First-principles data

When a two-dimensional structure of ZrTe5 (zirconium pentatelluride) (+2.25% equibiaxial in-plane strain) is calculated with HSE (remark: doubtful: the step to a band edge, which was taken from another method's bands, may not hold here), the workfunction is 4.59 eV.
When a sheet of SnTe2 is calculated with r2SCAN+SOC, the workfunction is 5.28 eV.
When a sheet of CrAsS4 (+2.25% biaxial strain in its plane) is calculated with GGA-PBEsol (remark: not the ground state), the workfunction is 5.86 eV.
We ran GGA-PBE on a two-dimensional structure of FeTaSe4 (uniaxial strain ε_xx = +1.2%, x ∥ shortest lattice vector) and found that its workfunction is 4.77 eV.
When a two-dimensional structure of CdNiTiTe4 (+1.5% equibiaxial in-plane strain) is calculated with GGA-PBEsol (remark: doubtful), the workfunction is 4.66 eV.
We ran GGA-PBE on a two-dimensional structure of NbSe2 (niobium diselenide) (at the lattice parameters of MoSe2) and found that its workfunction is 5.37 eV.
We ran GGA-PBE on a sheet of SnWS3Se (remark: doubtful) and found that its workfunction is 5.49 eV.
When a two-dimensional structure of MoReS2Se2 is calculated with GGA-PBEsol, the workfunction is 4.37 eV.
When a two-dimensional structure of TiSTe is calculated with PBE+SOC, the workfunction is 5.07 eV.
We ran LDA on a two-dimensional structure of TiSeTe (remark: doubtful) and found that its workfunction is 5.21 eV.
When a two-dimensional structure of SnTiS2Se2 (at the lattice parameters of SnGeS2Se2) is calculated with LDA (remark: doubtful), the workfunction is 6.18 eV.
We ran r²SCAN on a two-dimensional structure of In2SSeTe (remark: doubtful) and found that its workfunction is 5.74 eV.
We ran r²SCAN on a two-dimensional structure of TiSe2 (titanium diselenide) (+0.5% equibiaxial in-plane strain) (remark: doubtful) and found that its workfunction is 5.42 eV.
We ran r2SCAN+D4 on a two-dimensional structure of NaGaSSe (remark: doubtful) and found that its workfunction is 6.01 eV.
We ran HSE on a two-dimensional structure of Ti2SSe3 (remark: doubtful: this k-mesh is coarse for a metal) and found that its workfunction is 5.09 eV.
When a sheet of CdC12 is calculated with LDA, the workfunction is 4.53 eV.
When a two-dimensional structure of HfMoSe2Te2 is calculated with WC (remark: doubtful), the workfunction is 5.03 eV.
We ran GGA-PBE on a two-dimensional structure of ZrTiSe4 and found that its workfunction is 5.49 eV.
We ran GGA-PBEsol on a two-dimensional structure of HfSTe (+1% equibiaxial in-plane strain) and found that its workfunction is 4.70 eV.
We ran GGA-PBEsol on a two-dimensional structure of TaS2 (tantalum disulfide) (-1.5% equibiaxial in-plane strain) and found that its workfunction is 5.90 eV.
We ran HSEsol on a sheet of MgP2ZrS6 (remark: doubtful: this k-mesh is coarse for a metal) and found that its workfunction is 4.25 eV.
When a sheet of CrSbS3 (+1.2% biaxial strain in its plane) is calculated with WC (remark: doubtful), the workfunction is 5.04 eV.
We ran GGA-PBE on a sheet of ReSSe (remark: doubtful) and found that its workfunction is 4.31 eV.
We ran GGA-PBEsol on a sheet of VSSe (remark: doubtful) and found that its workfunction is 5.46 eV.